## Rb4Te3S3 (space group P1)
r²SCAN+rVV10 results
K$_0$: 18 GPa

## β-Al$_2$TiO$_5$
Boltzmann equation in the hybrid HSE06 results
κ$_C$/(κ$_P$ + κ$_C$) at 600 K (phonon BTE, HSE06): 22.96 %
κ$_L$ anisotropy (max/min) at 600 K from the HSE06 phonon BTE: 1.24
κ$_L$ along the lowest-κ direction at 600 K (HSE06, BTE): 5.06 W/m-K
avg. phonon linewidth/frequency (600 K, BTE, HSE06): 6.20 %
directionally averaged HSE06 κ$_L$ at 600 K: 5.8 W/m-K

## Mn3GeO8 (space group C2/m)
DFT (r2SCAN) results
remark: without scattering by spins
a-axis lattice thermal conductivity at 300 K (r2SCAN, phonon BTE): 34.57 W/m-K
phonon thermal conductivity along b at 300 K from r²SCAN Boltzmann transport calculations: 53.30 W/m-K
c-axis phonon thermal conductivity κ$_{ph}$ at T = 300 K (Boltzmann transport equation, r²SCAN meta-GGA): 35.12 W/m-K
isotropic average of the lattice thermal conductivity tensor at 300 K without isotopic disorder (phonon Boltzmann equation, r2SCAN meta-GGA): 41.82 W/m-K
largest principal value of the r2SCAN BTE lattice thermal conductivity tensor at 300 K: 53.30 W/m-K

## Fe3 Ir1 (space group Fm$\bar{3}$m, cubic)
DFT (PBEsol) results
mean current spin polarization ⟨P⟩ (e-ph scattering only): 36 %
phonon-limited current spin polarization P, maximized over direction: 36 %
magnitude of the average transport spin polarization (electron–phonon scattering only): 36 %
electron-phonon resistivity at 300 K along the direction of highest conductivity: 18.13 μΩ-cm

## Al1 As1 Be4 K1 P3 (space group Imm2, orthorhombic)
hybrid DFT (HSE06) results
calculated bandgap energy: 1.01 eV

## ordered Ta$_{1.25}$Nb$_{0.75}$O$_3$ (space group P321, trigonal)
hybrid DFT (HSE06) results
magnetization M: 0.00 Bohr magnetons per atom

## Ge3 In3 Li2 (100) (space group Imm2, orthorhombic)
DFT (PBEsol) results
work function Φ: 4.34 eV

## MgCd2Sb6 (space group I4122), temperature: 600, bands: hse06, carriers: holes, doping: 19
AMSET without the carriers' screening of phonons (r²SCAN's bands fitted to HSE06's, with spin-orbit coupling) results
thermoelectric power from AMSET for 10¹⁹ holes/cm³ at 600 K: 438 uV/K
(S²σ)_max for hole doping (AMSET, T = 600 K): 35.8 μW/(cm K²)
maximum p-type power factor along the best axis at 600 K from AMSET: 39.9 μW/(cm K²)
p-type power factor anisotropy at 600 K (AMSET, best-axis peak over worst-axis value at the same doping): 1.5
maximum p-type thermoelectric figure of merit at 600 K (assumed κ$_L$): 1.08